DFT results

Q: What does DFT-PBE give for cubic SrZrO3 in Pm-3m, #221 (at 2.5 GPa)?
A: The mean electron mass is 0.50 electron masses.

Task: estimate the DFT (r2SCAN) result for Mo4S4Se3Te in Pm (remark: doubtful).
Answer: mean electron mass 0.72 electron masses

Q: What does AM05 give for Al2ScInN4 in P2/m, #10 (remark: doubtful)?
A: The mean electron mass is 0.54 electron masses.

Q: What does vdW-DF-cx give for TiSn3S3Se5 in P3m1, #156 (+0.5% biaxial strain in the (0001) plane) (remark: doubtful: the gap is so narrow that the bands may be inverted)?
A: The mean electron mass is 0.74 electron masses.

Q: What does vdW-DF-cx give for BaSrTi2O6 in P4/mmm, #123 (+3% shear strain between [110] and [001]) (remark: doubtful: the result may have an error that comes from the set-up or the analysis)?
A: The mean electron mass is 0.57 electron masses.

Q: What does DFT-PBEsol give for BaCaMg4P4 in P2/m, #10 (+1% biaxial strain in the (100) plane)?
A: The mean electron mass is 0.36 electron masses.

Task: estimate the DFT (r2SCAN) result for AlB5N3P3 in Cm, #8 (-1.6% biaxial strain in the (001) plane).
Answer: mean electron mass 0.49 electron masses

Q: What does DFT-PBEsol give for SrCaTi2O6 in P4/mmm, #123?
A: The mean electron mass is 0.54 electron masses.

Task: estimate the optB88-vdW result for Cs2NaInCl6 in Fm-3m.
Answer: mean electron mass 0.44 electron masses

Task: estimate the DFT-PBEsol result for Mg3STe2 in P-3m1, #164.
Answer: mean electron mass 0.24 electron masses

Q: What does DFT (r2SCAN) give for CdRh2O4 spinel (on the lattice of ZnRh2O4)?
A: The mean electron mass is 0.53 electron masses.

Q: What does GLLB-SC give for Pb2ZrTiO6 in P4mm, #99 (-1.2% biaxial strain in the (001) plane) (remark: doubtful)?
A: The mean electron mass is 1.09 electron masses.

Q: What does BLYP+U give for Ce2TiO6 in P-3m1, #164 (on the lattice of Ce2ZrO6) (remark: doubtful)?
A: The mean electron mass is 4.48 electron masses.

Q: What does DFT-PBEsol give for SnSiO4 in I-4m2, #119?
A: The mean electron mass is 0.30 electron masses.

Q: What does DFT-PBE give for C3Si5 in C2/c, #15?
A: The mean electron mass is 0.29 electron masses.

Task: estimate the DFT (LDA) result for Al4TeSeS2 in P3m1, #156 (remark: doubtful: the gap is so narrow that the bands may be inverted).
Answer: mean electron mass 0.64 electron masses

Q: What does r2SCAN+rVV10 give for Pb4S2SeTe in Pm (+2.25% biaxial strain in the (100) plane) (remark: doubtful: the gap is so narrow that the bands may be inverted)?
A: The mean electron mass is 0.40 electron masses.

Q: What does DFT (LDA) give for Sn2Ge2SSe3 in Pm (+5.4% shear strain between [010] and [001]) (remark: doubtful)?
A: The mean electron mass is 0.22 electron masses.

Q: What does revPBE give for cubic BaZrO3 (+1.2% uniaxial strain along [111])?
A: The mean electron mass is 0.51 electron masses.

Task: estimate the DFT-PBE result for NaNbSe2 in P63/mmc, #194.
Answer: mean electron mass 0.51 electron masses

Q: What does DFT-PBE give for NaLiNb2O6 in R3, #146 (+1.6% biaxial strain in the (11-20) plane, other dimensions held)?
A: The mean electron mass is 1.24 electron masses.

Task: estimate the DFT-PBEsol result for Rb2SBr3I3 in R3m, #160 (+1.5% shear strain between [0001] and [1-100]) (remark: doubtful).
Answer: mean electron mass 0.25 electron masses

Task: estimate the DFT-PBE result for HfTiO4 in I41md (remark: doubtful).
Answer: mean electron mass 1.39 electron masses

Q: What does PBE+U give for Mn2SnTiO6 in R3, #146?
A: The mean electron mass is 0.49 electron masses.

Q: What does DFT (r2SCAN) give for GaAl2N3 in P3m1, #156 (+3% shear strain between [11-20] and [1-100])?
A: The mean electron mass is 0.26 electron masses.

Task: estimate the DFT-PBEsol result for InSc3Al2N6 in P3m1, #156 (on the lattice of InGa3Al2N6).
Answer: mean electron mass 1.11 electron masses

Task: estimate the PBE+D3 result for Al2AsSb in R3m, #160 (-0.8% biaxial strain in the (0001) plane).
Answer: mean electron mass 0.09 electron masses

Task: estimate the PBE+U result for Ba2ZrTiO6 in Amm2, #38 (+3.38% shear strain between [010] and [100]).
Answer: mean electron mass 0.68 electron masses

Task: estimate the DFT-PBEsol result for Y2NClI2 in P-4m2, #115 (remark: doubtful).
Answer: mean electron mass 0.42 electron masses

Task: estimate the DFT-PBEsol result for rhombohedral perovskite BiAlO3 (+2.4% uniaxial strain along [0001], other dimensions held).
Answer: mean electron mass 0.41 electron masses

Task: estimate the DFT-PBE result for LaScAl2O6 in P-3m1.
Answer: mean electron mass 0.41 electron masses

Task: estimate the DFT-PBEsol result for Na2PdC2 in P-3m1.
Answer: mean electron mass 0.21 electron masses